neutral K atom interacting with a neutral Zr atom in vacuum, lowest electronic state found, unrestricted calculation / scalar-relativistic r2SCAN / spin-squared expectation value ⟨S²⟩ at 2 Å: 3.79 / spin-squared expectation value ⟨S²⟩ at 2.2 Å: 3.80 / spin-squared expectation value ⟨S²⟩ at 2.4 Å: 3.81 / spin-squared expectation value ⟨S²⟩ at 2.6 Å: 3.82 / spin-squared expectation value ⟨S²⟩ at 2.8 Å: 3.83
an isolated pair of neutral Re and Bi atoms, lowest electronic state found, spin-unrestricted / scalar-relativistic r2SCAN / spin-squared expectation value ⟨S²⟩ at 0.45 Å: 1.54 / spin-squared expectation value ⟨S²⟩ at 0.5 Å: 2.00 / spin-squared expectation value ⟨S²⟩ at 0.6 Å: 0.00 / spin-squared expectation value ⟨S²⟩ at 0.7 Å: 0.00 / spin-squared expectation value ⟨S²⟩ at 0.8 Å: 0.00 / spin-squared expectation value ⟨S²⟩ at 0.9 Å: 0.00
an isolated pair of neutral Se and Pd atoms, lowest electronic state found, spin-unrestricted / scalar-relativistic r2SCAN / spin-squared expectation value ⟨S²⟩ at 0.3 Å: 1.00 / spin-squared expectation value ⟨S²⟩ at 0.4 Å: 2.00 / spin-squared expectation value ⟨S²⟩ at 0.45 Å: 0.00 / spin-squared expectation value ⟨S²⟩ at 0.5 Å: 0.00 / spin-squared expectation value ⟨S²⟩ at 0.6 Å: 0.00 / spin-squared expectation value ⟨S²⟩ at 0.7 Å: 0.00
an isolated pair of neutral Ne and Ag atoms, lowest electronic state found, spin-unrestricted / scalar-relativistic r2SCAN / spin-squared expectation value ⟨S²⟩ at 1.1 Å: 0.75 / spin-squared expectation value ⟨S²⟩ at 1.2 Å: 0.75 / spin-squared expectation value ⟨S²⟩ at 1.3 Å: 0.75 / spin-squared expectation value ⟨S²⟩ at 1.4 Å: 0.75 / spin-squared expectation value ⟨S²⟩ at 1.5 Å: 0.75 / spin-squared expectation value ⟨S²⟩ at 1.6 Å: 0.75
neutral B atom interacting with a neutral Sr atom in vacuum, lowest electronic state found, unrestricted calculation / scalar-relativistic r2SCAN / spin-squared expectation value ⟨S²⟩ at 0.125 Å: 0.75 / spin-squared expectation value ⟨S²⟩ at 0.15 Å: 0.75 / spin-squared expectation value ⟨S²⟩ at 0.2 Å: 0.75 / spin-squared expectation value ⟨S²⟩ at 0.25 Å: 0.75 / spin-squared expectation value ⟨S²⟩ at 0.3 Å: 0.75 / spin-squared expectation value ⟨S²⟩ at 0.35 Å: 0.75
an isolated pair of neutral F and La atoms, lowest electronic state found, spin-unrestricted / scalar-relativistic r2SCAN / spin-squared expectation value ⟨S²⟩ at 0.2 Å: 0.00 / spin-squared expectation value ⟨S²⟩ at 0.25 Å: 0.00 / spin-squared expectation value ⟨S²⟩ at 0.3 Å: 0.00 / spin-squared expectation value ⟨S²⟩ at 0.4 Å: 2.00 / spin-squared expectation value ⟨S²⟩ at 0.45 Å: 6.01 / spin-squared expectation value ⟨S²⟩ at 0.5 Å: 6.01
neutral Mg atom interacting with a neutral Ta atom in vacuum, lowest electronic state found, unrestricted calculation / scalar-relativistic r2SCAN / spin-squared expectation value ⟨S²⟩ at 0.6 Å: 3.76 / spin-squared expectation value ⟨S²⟩ at 0.7 Å: 0.78 / spin-squared expectation value ⟨S²⟩ at 0.8 Å: 0.77 / spin-squared expectation value ⟨S²⟩ at 0.9 Å: 0.78 / spin-squared expectation value ⟨S²⟩ at 1 Å: 3.79 / spin-squared expectation value ⟨S²⟩ at 1.1 Å: 8.77
neutral I atom interacting with a neutral Xe atom in vacuum, lowest electronic state found, unrestricted calculation / scalar-relativistic r2SCAN / spin-squared expectation value ⟨S²⟩ at 0.35 Å: 0.75 / spin-squared expectation value ⟨S²⟩ at 0.4 Å: 0.75 / spin-squared expectation value ⟨S²⟩ at 0.45 Å: 0.75 / spin-squared expectation value ⟨S²⟩ at 0.5 Å: 0.75 / spin-squared expectation value ⟨S²⟩ at 0.6 Å: 1.75 / spin-squared expectation value ⟨S²⟩ at 0.7 Å: 0.76
neutral B atom interacting with a neutral Ni atom in vacuum, lowest electronic state found, unrestricted calculation / scalar-relativistic r2SCAN / spin-squared expectation value ⟨S²⟩ at 1.4 Å: 0.77
neutral Ge atom interacting with a neutral I atom in vacuum, lowest electronic state found, unrestricted calculation / scalar-relativistic r2SCAN / spin-squared expectation value ⟨S²⟩ at 1.3 Å: 0.76 / spin-squared expectation value ⟨S²⟩ at 1.4 Å: 0.76 / spin-squared expectation value ⟨S²⟩ at 1.5 Å: 0.76 / spin-squared expectation value ⟨S²⟩ at 1.6 Å: 0.76 / spin-squared expectation value ⟨S²⟩ at 1.8 Å: 0.76 / spin-squared expectation value ⟨S²⟩ at 2 Å: 0.76
neutral B atom interacting with a neutral Zr atom in vacuum, lowest electronic state found, unrestricted calculation / scalar-relativistic r2SCAN / spin-squared expectation value ⟨S²⟩ at 0.4 Å: 0.75 / spin-squared expectation value ⟨S²⟩ at 0.45 Å: 0.75 / spin-squared expectation value ⟨S²⟩ at 0.5 Å: 0.76 / spin-squared expectation value ⟨S²⟩ at 0.6 Å: 0.76 / spin-squared expectation value ⟨S²⟩ at 0.7 Å: 0.76 / spin-squared expectation value ⟨S²⟩ at 0.8 Å: 0.76
neutral Ga atom interacting with a neutral Bi atom in vacuum, lowest electronic state found, unrestricted calculation / scalar-relativistic r2SCAN / spin-squared expectation value ⟨S²⟩ at 0.35 Å: 2.01 / spin-squared expectation value ⟨S²⟩ at 0.4 Å: 1.00 / spin-squared expectation value ⟨S²⟩ at 0.45 Å: 1.05 / spin-squared expectation value ⟨S²⟩ at 0.5 Å: 1.02 / spin-squared expectation value ⟨S²⟩ at 0.6 Å: 2.01 / spin-squared expectation value ⟨S²⟩ at 0.7 Å: 2.00